DFT results

alpha-quartz SiO2 (space group P3221), Cu on Si's site, charge +1, spin 2, about C2 symmetry, nucleus: Cu with 4 O at 1.74 to 1.99 Å, part of the defect and with the most spin by PBEsol on HSE06 geometries (remark: not checked against measurements; a lower, rearranged state exists) -> quadrupole coupling eQVzz/h of ⁶³Cu 30.9 MHz
dissociative electron attachment to gas-phase SbOCl yielding O⁻ and SbCl by PBE0-D3(BJ)//ωB97X-D3(BJ) (remark: not checked against measurements) -> thermochemical threshold energy at 0 K 2.90 eV
SiH2Cl2 adsorbed on Ir(111), with a quarter layer of O in fcc hollows (2×2), coverage 0.98 per nm², reacted: split into SiHCl (on Ir and O), OH (with O from the surface, unbound) and Cl (on Ir), 1 Si-H and 1 Si-Cl bonds opened by rev-vdW-DF2 (remark: not checked against measurements; other products may be lower) -> reactive adsorption energy from the gas (negative if exothermic) -2.96 eV
wurtzite AlN (space group P63mc), interstitial H, charge +1, C3v symmetry, local vibrational mode: the only one, mainly a stretch of N-H by r²SCAN -> share of the mode's kinetic energy (on the defect's H) 0.94, share of the mode's kinetic energy (on an N 1.01 Å from the defect's H) 0.06, angle of the motion from the c axis (for the defect's H) 0 degrees
bare, unpassivated amorphous InGaZnO4, C atom (bonded to 3 H and C; C-C 1.51 Å) of intact adsorbed AlMe2(OiPr), surface coverage 0.86 nm⁻² by r2SCAN ΔSCF on r2SCAN+rVV10 geometries (remark: its lab check passed, but had no case like this; one small patch, and a learned potential made the glass) -> core-level C 1s binding energy (from the vacuum level of the adsorbate-free surface, calibrated to one measured line) 290.45 eV
non-crystalline In–Ga–Zn oxide with [In]:[Ga]:[Zn] = 3:1:2, O atom (bonded to 1 In, 1 Ga and 2 Zn; 3.76 Å from the defect) at interstitial H (charge -1; as a hydroxyl; nearest metals Zn at 2.3 Å, Zn at 2.5 Å, In at 2.8 Å, In at 2.8 Å and Zn at 2.9 Å) by r²SCAN (remark: such values missed their lab check; a learned potential made the glass; it may ionize in a larger cell; metals trap two of the electrons, and in HSE06 such forms are almost never as stable as charge +1) -> quadrupole coupling C_Q of ¹⁷O -3.14 MHz, field-gradient asymmetry η 0.70
product complex of the gas-phase protolysis Cu(acac)2 + HI → Cu(acac)I + Hacac, doublet; Hacac: acetylacetone (enol), acac: acetylacetonate by PBE0-D3(BJ)//ωB97X-D3(BJ) (remark: not checked against measurements) -> enthalpy at 298 K relative to the separated reactants -65.1 kJ/mol
amorphous In-Zn oxide (In:Zn = 1:2), In atom (neighbours O at 2.03, 2.13, 2.16 and 2.54 Å; nearest metal Zn at 3.02 Å; 1.86 Å from the defect) with the most spin in its sphere at an O vacancy (charge +1; the missing O was bonded to 4 In; nearest metals In at 1.9 Å, In at 2.0 Å, In at 2.5 Å, Zn at 2.9 Å and In at 3.0 Å) by HSE06 on r2SCAN geometries (remark: a learned potential made the glass; it may ionize in a larger cell; this form is never the stable one in HSE06) -> net s spin on the atom (in its PAW sphere) 0.100 electrons, net p spin on the atom (in its PAW sphere) 0.058 electrons, net d spin on the atom (in its PAW sphere) 0.008 electrons
the gas-phase reaction MoO2(iPr-amd)2 → MoO(iPr-amd)2 + O, iPr-amd: N,N'-diisopropylacetamidinato by a collision-limit estimate on ωB97M-V//PBE0-D3(BJ) (remark: not checked against measurements; the functionals disagree widely) -> log10 of an upper bound on the high-pressure rate constant in s⁻¹ (200 °C) -37.3, log10 of an upper bound on the high-pressure rate constant in s⁻¹ (300 °C) -27.7, log10 of an upper bound on the high-pressure rate constant in s⁻¹ (400 °C) -20.9
ZrB12 (space group Fm-3m), r2SCAN structure by r²SCAN -> product ρλ of resistivity and mean free path (constant mean free path) 13.1 ×10⁻¹⁶ Ω m²
Mg-doped monoclinic ZrO2 (P21/c) with Mg on 3.12% of cation sites and charge-compensating vacancies on 1.56% of O sites, coherent with the (001) plane of the polar phase at -1% biaxial strain, in its own most stable orientation, one SQS supercell (Zr31MgO63) by r2SCAN+rVV10 (remark: not checked against measurements) -> energy relative to the polar Pca21 film -24.8 meV per formula unit
rutile TiO2 with 1 Ti replaced by Er and 1 O by F in a supercell of 8 formula units, most stable ordering identified (Cm), optimized at zero stress by r2SCAN+rVV10 (remark: not checked against measurements; 4f levels left out) -> share of O in the valence band edge 0.97, share of Ti in the conduction band edge 0.95
substitutional Cl on the Rh site at the Σ3 (112)[1-10] symmetric tilt grain boundary of CsCl-type RhAl, one solute per 0.87 nm² of boundary area by PBEsol (remark: not checked against measurements) -> Rice-Wang change in the work of separation per solute atom (negative if embrittling) (solute at its most stable site on either fracture surface) -4.36 eV
the reaction (Cp)* → CHCHCHCHCH* on Si-terminated C49-TiSi2(021) (axes a < c < b) by r2SCAN+rVV10//rev-vdW-DF2 (remark: not checked against measurements) -> reaction energy (each species adsorbed separately) -0.20 eV
clean (110)-oriented RuAl surface, surface Ru atom (bonded to H, 6 Al and 4 Ru; level with the adsorbate-free surface's top heavy atom) beside reacted (benzene)(1,3-cyclohexadiene)ruthenium (split into C12H13Ru (on Al and Ru) and H (on Ru)), surface coverage 1.00 nm⁻² by r2SCAN+rVV10 (remark: other products may be lower) -> bond length Ru-H 1.80 Å, shortest bond length Ru-Al 2.56 Å, longest bond length Ru-Al 2.62 Å, shortest bond length Ru-Ru 2.95 Å, longest bond length Ru-Ru 3.03 Å
clean Cu(111), reaction Hf(OiPr)4 → Hf(OiPr)3* + OiPr* (Hf(OiPr)4 = tetraisopropoxohafnium) at a full inhibitor layer of acetylacetone (enol) (bound by Hacac → C5H7O2* + ½ H2; 2.7 per nm²), less one molecule per cell,, 10 Pa gas pressure, 1.48 nm² cell by transition-state theory on r2SCAN+rVV10 (remark: not checked against measurements; from a constrained structure, not a true saddle; the inhibitors move aside, over an unknown barrier; with estimated vibrations) -> Arrhenius activation energy of the reaction from the adsorbed state (250 °C) 0.82 eV, log10 of the prefactor of the reaction from the adsorbed state in s⁻¹ (250 °C) 13.1, log10 of the rate constant of the reaction from the adsorbed state in s⁻¹ (250 °C) 5.2, log10 of the forward rate per site in s⁻¹, ignoring the reverse reaction (250 °C) -1.1
bixbyite In2O3 (space group Ia-3, #206), defect pair of the O self-interstitial and Sn incorporated on the In sublattice, charge -1, on the In site with 6 O at 2.13 to 2.23 Å, atom: Sn with 7 O at 2.06 to 2.30 Å, part of the defect by HSE06 ΔSCF on r2SCAN geometries (remark: such values missed their lab check, which had only other elements) -> core-level Sn 3d binding-energy shift (relative to Sn on In's site at charge +1) -0.90 eV
non-crystalline In–Ga–Zn oxide with [In]:[Ga]:[Zn] = 1:3:2, O atom (bonded to 1 Ga and 2 Zn; 2.63 Å from the defect) at an O vacancy holding one H (charge -1; as H on metal; the missing O was bonded to 3 Ga; nearest metals Ga at 1.6 Å, Ga at 1.8 Å, Ga at 2.1 Å, Ga at 3.4 Å and Ga at 3.6 Å) by HSE06 on r2SCAN geometries (remark: such values missed their lab check; a learned potential made the glass; metals trap two of the electrons, and in HSE06 such forms are almost never as stable as charge +1) -> quadrupole coupling C_Q of ¹⁷O 5.79 MHz
Ag in place of one Si atom in the top plane of the Si-terminated PtSi(011) surface, axes b < a < c by r2SCAN+rVV10 on rescaled rev-vdW-DF2 geometries (remark: the same calculation in rev-vdW-DF2 missed its lab check on pure metals; run without spin, though it may be magnetic) -> substitution energy (Ag taken from solid Ag, Si returned to solid Si) 0.60 eV, segregation energy (from the like site 5.1 Å deep, negative if this site is favored) -0.60 eV
Al(CH3)3Cl(ads) → Al(CH3)2Cl(ads) + CH3(ads) on W(110) by rev-vdW-DF2 (remark: the barrier may be far too high, as the path may not begin at the reactant's lowest pose; the path may not begin at the reactant's pose) -> Al-C distance in the transition state (breaking bond) 2.59 Å, magnitude of the transition state's imaginary frequency (rigid slab) 100 cm-1, net Bader charge on the adsorbate in the transition state -0.55 e, zero-point correction to the forward barrier 0.00 eV
reaction Co(iPr-amd)* → Co* + iPr-amd* on Co/Si-terminated CoSi2(110), iPr-amd: N,N'-diisopropylacetamidinate by optB88-vdW//rev-vdW-DF2 (remark: this method puts whole depositions too far uphill) -> reaction energy (each species adsorbed separately) -0.41 eV
single Co adatom on Ru(0001) with Mn in a quarter of its top layer by RPBE (remark: not checked against measurements; the added element's arrangement is assumed) -> hopping diffusion barrier in the easiest direction 0.450 eV
HCl on NH2/H-terminated Si(100)-(2×1), one of each per dimer, with the NH2 groups all on one side of the dimer row, molecularly adsorbed at 0.85 per nm² by r2SCAN+rVV10 (remark: at best metastable, as a reacted form is lower in r2SCAN+rVV10) -> deformation energy of the surface 0.01 eV, deformation energy of the adsorbate 0.01 eV, interaction energy of the deformed adsorbate and surface -0.27 eV, nonlocal dispersion term of the adsorption energy -0.10 eV, zero-point energy change on adsorption 0.03 eV, highest harmonic wavenumber of the adsorbate 2692 cm-1
SiHCH3 on the Sc/Si-terminated ScSi(010) surface (c < a < b setting) by rev-vdW-DF2 (remark: this method missed its lab check) -> formation energy (against CH4(g), SiH4(g) and H2(g)) -0.38 eV
Bi3Sr (space group Pm-3m, #221), r2SCAN-optimized geometry by LAK + Boltzmann transport with a constant mean free path (remark: the same calculation in r2SCAN missed its lab check; without dispersion, so weakly bound layers or chains may lie too far apart) -> ordinary weak-field Hall coefficient at 295 K (negative if electron-like) 1.27 ×10⁻¹⁰ m³/C
reaction Ru(tmm)(CO)3* → Ru(CO)3* + tmm* on Ru/Si-terminated CsCl-type RuSi(110), tmm: trimethylenemethane by harmonic transition-state theory on RPBE//rev-vdW-DF2 (remark: the saddle is mainly another motion than the bond's breaking) -> log10 of the backward rate constant in s⁻¹ (300 °C, per site at unit coverages) -14.4, log10 of the reaction probability per collision from the gas (300 °C) -27.7
amorphous In-Ga-Zn oxide (In:Ga:Zn = 1:2:1), Ga atom (bonded to 5 O; to 4 O without the defect; 3.91 Å from the defect) at interstitial H (charge -1; as a hydroxyl; nearest metals In at 2.5 Å, In at 2.6 Å, In at 2.6 Å, Ga at 2.9 Å and In at 3.0 Å) by r²SCAN (remark: such values missed their lab check; a learned potential made the glass; it may ionize in a larger cell; metals trap two of the electrons, and in HSE06 such forms are almost never as stable as charge +1; includes a lasting rearrangement of the glass) -> quadrupole coupling C_Q of ⁷¹Ga 13.2 MHz, field-gradient asymmetry η 0.51
diamond (C), Al substitutional, charge 0, spin 1/2, about C3v symmetry, nucleus: Al with 4 C at 1.77 to 1.84 Å, part of the defect, 1.84 Å from the atom with the most spin by PBEsol on HSE06 geometries -> quadrupole coupling eQVzz/h of ²⁷Al 18.0 MHz, net spin on the atom (in its Voronoi cell) 0.052 electrons
the reaction CoCl* → Co* + Cl* on Co/Si-terminated CoSi(100) by RPBE//rev-vdW-DF2 -> activation barrier from the adsorbed reactant 0.74 eV
full-Heusler HfNi2Sn (space group Fm-3m, #225), r2SCAN-optimized geometry by r2SCAN + spin-orbit coupling -> product ρλ of resistivity and mean free path (constant mean free path) 13.6 ×10⁻¹⁶ Ω m²
Pt(acac)2 + Zn(C2H5)2 → Pt(C2H5)(acac) + Zn(C2H5)(acac) (ligand exchange, gas phase), acac: acetylacetonate by ωB97M-V//ωB97X-D3(BJ) (remark: not checked against measurements) -> activation enthalpy at 298 K (from separated reactants, singlet path) 74.8 kJ/mol
gas-phase dissociative ionization e⁻ + SnF4(NCMe) → SnF4⁺ + MeCN + 2 e⁻, NCMe: acetonitrile by r2SCAN-D4//ωB97X-D3(BJ) (remark: not checked against measurements) -> thermochemical threshold energy at 0 K 14.43 eV